Simulation summary

Ga2AlP3 (I-4m2, no. 119), +2% equibiaxial strain in (001) by hybrid DFT (HSE06) -> computed smallest direct gap 2.222 eV
YAlF6 (Fm-3m, no. 225), +3% equibiaxial strain in (001) by BLYP -> computed smallest direct gap 6.950 eV
zinc blende carborundum by PBEsol+D3 -> computed smallest direct gap 4.452 eV; vs lab value: smallest direct gap 6.0 eV (cubic, 300 K)
Ga5AsSb4 (I-4m2) by r2SCAN0 -> computed smallest direct gap 1.289 eV; vs lab value: GaAs0.2Sb0.8 (alloy, F-43m): band gap 0.68 eV (polycrystal, 300 K, optical)
Ga2AlPSb2 (Imm2, no. 44), at the lattice parameters of Ga2AlPAs2 by hybrid DFT (HSE06) -> computed smallest direct gap 0.962 eV
BaSr7Si16 (Pm, no. 6) by hybrid DFT (HSE06) -> computed smallest direct gap 1.238 eV
KRb3Ag4Se4 (I4mm, no. 107), sheared by +5.4% between the [001] and [110] axes by hybrid DFT (HSE06) -> computed smallest direct gap 1.387 eV, strain energy per atom 2.795 meV/atom, stress in shear 0.586 GPa
rock-salt MgSe (Fm-3m), +3.6% uniaxial strain along [001], other dimensions held by DD-r2SCANH -> computed smallest direct gap 3.955 eV; vs lab value: unstrained MgSe (zinc blende, F-43m): band gap 4.05 eV (300 K)
SrTa2O6 (C2/m), on the lattice of CaTa2O6 by DFT (PBEsol) -> computed smallest direct gap 4.077 eV; vs lab value: unstrained SrTa2O6 (orthorhombic, Pnma): band gap 4.4 eV
hexagonal-diamond germanium (P6_3/mmc, no. 194), sheared by +3% between the [0001] and [11-20] axes by hybrid DFT (HSE06) -> computed smallest direct gap 0.266 eV
Mg2Zn3CdS2Se4 (P1, no. 1), -1.5% equibiaxial strain in (100) by DD-RSH-CAM -> computed smallest direct gap 3.521 eV
AlPbO3 (P-31m, no. 162) by DD-PBE0+SOC -> computed smallest direct gap 1.043 eV
SrCaAgP (F-43m, no. 216) by GW (G₀W₀@r2SCAN) -> computed smallest direct gap 0.499 eV
Rb2Cd2SnTe4 (C2/m, no. 12) by PBE0 -> computed smallest direct gap 2.438 eV
Mg4CdZnO6 (P-3m1), -2.4% uniaxial strain along [0001] by M06-HF -> computed smallest direct gap 11.86 eV
CsTlInNbTe4 (I222) by hybrid DFT (HSE06) -> computed smallest direct gap 1.823 eV
K2LiAs (R3m, no. 160) by DFT-LDA -> computed smallest direct gap 0.574 eV
Cs2Ge2BrCl5 (Cm, no. 8) by DFT (PBEsol) -> computed smallest direct gap 2.721 eV
RbAlAsH (P3m1, no. 156) by DFT (r2SCAN) -> computed smallest direct gap 2.576 eV
Cd2Zn5O7 (R3m, no. 160) by hybrid DFT (HSE06) -> computed smallest direct gap 1.335 eV
RbKF2 (R-3m, no. 166) by CAM-B3LYP -> computed smallest direct gap 10.93 eV
GeSc2Se4 (R3m) by HISS+SOC -> computed smallest direct gap 1.522 eV
Al5Sb3As2 (Cm), +2.25% biaxial strain in the (001) plane by HSEsol -> computed smallest direct gap 1.754 eV
In3GaSe2S2 (Cm), at 6 GPa by HSE06+D3(BJ) -> computed smallest direct gap 1.543 eV
B3N2P (I-4m2, no. 119), at 20 gigapascals by DFT (PBEsol) -> computed smallest direct gap 1.328 eV
In2Ga6Se7S (P3m1, no. 156), +0.5% equibiaxial strain in (0001) by rVV10 (remark: doubtful: the gap is so narrow that the bands may be crossed or inverted) -> computed smallest direct gap 0.109 eV
Ba2ZrGeO6 (Fm-3m, no. 225), at the lattice parameters of Ba2ZrSnO6 by DFT-LDA -> computed smallest direct gap 3.107 eV
Mg4ZnSe5 (R3m), at 3 GPa by HISS -> computed smallest direct gap 3.686 eV
CdSiF6 (R-3, no. 148) by SG4 -> computed smallest direct gap 5.213 eV
Rb3K3TeS2Se3 (R3, no. 146) by DD-RSH-CAM+SOC -> computed smallest direct gap 3.058 eV
NaHg2GaTe4 (I-42m, no. 121), at the lattice parameters of AgHg2GaTe4 by hybrid DFT (HSE06) -> computed smallest direct gap 1.096 eV
stannite-type Cu2CdGeTe4 by MS2 (remark: doubtful: the gap is so narrow that the bands may be crossed or inverted) -> computed smallest direct gap 0.047 eV